Simulation summary

[HISS] hexagonal GaN, point defect Hg_Ga, total magnetization (μB): 1 for q = 0, 0 for q = -1 (remark: such barriers missed their lab check, and real ones can be far lower): classical capture barrier from the configuration-coordinate curves (electron capture at charge 0) = 1.93 eV, Marcus capture barrier (hole capture at charge -1) = 0.09 eV
[DD-r2SCAN] diamond cubic Si in Fd-3m, interstitial N, net spin 1 μB at charge 0 and 0 μB at charge -1, in a metastable form at charge -1 (remark: such barriers missed their lab check, and real ones can be far lower): classical capture barrier from the configuration-coordinate curves (electron capture at charge 0) = 0.01 eV, Marcus capture barrier (electron capture at charge 0) = 0.01 eV, Marcus capture barrier (hole capture at charge -1) = 1.12 eV
[DD-r2SCAN] α-Al2O3 in R-3c, point defect P_O, N↑ − N↓ equivalent to 1 μB at q = +2 and 0 μB at q = +1, higher-lying local minimum at q = +1 (remark: one charge is never the lowest (negative U); from an extrapolated curve; such barriers missed their lab check, and real ones can be far lower): classical capture barrier from the configuration-coordinate curves (hole capture at charge +1) = 1.36 eV
[HSE06] beta-Si3N4 in P63/m, Rh on Si's site, net spin 1 μB at charge 0 and 2 μB at charge -1 (remark: from an extrapolated curve; such barriers missed their lab check, and real ones can be far lower): classical capture barrier from the configuration-coordinate curves (hole capture at charge -1) = 0.89 eV
[r2SCAN] 4H-SiC in P63mc, interstitial Pt, net spin 1 μB at charge -1 and 0 μB at charge -2 (remark: such barriers missed their lab check, and real ones can be far lower): classical capture barrier from the configuration-coordinate curves (electron capture at charge -1) = 0.11 eV, Marcus capture barrier (electron capture at charge -1) = 0.11 eV, Marcus capture barrier (hole capture at charge -2) = 2.40 eV
[HSE06] w-AlN, Be_Al–V_Al, total magnetization (μB): 1 for q = -1, 0 for q = -2 (remark: the spin is unsure; may be a broken-symmetry spin state; the pair isn't bound at some charges; from an extrapolated curve; such barriers missed their lab check, and real ones can be far lower): classical capture barrier from the configuration-coordinate curves (hole capture at charge -2) = 1.97 eV
[HSE06] alpha-quartz O2Si, F_i–H_i, N↑ − N↓ equivalent to 1 μB at q = +1 and 0 μB at q = 0, higher-lying local minimum at q = 0 (remark: from an extrapolated curve; such barriers missed their lab check, and real ones can be far lower): classical capture barrier from the configuration-coordinate curves (hole capture at charge 0) = 0.20 eV, Marcus capture barrier (hole capture at charge 0) = 0.23 eV
[r2SCAN] zinc-blende SiGe in F-43m, vacancy of Si, an ordered alloy, net spin 2 μB at charge 0 and 3 μB at charge -1, in a metastable form at charge 0 (remark: the spin is unsure; from an extrapolated curve; such barriers missed their lab check, and real ones can be far lower): classical capture barrier from the configuration-coordinate curves (electron capture at charge 0) = 0.64 eV, classical capture barrier from the configuration-coordinate curves (hole capture at charge -1) = 0.42 eV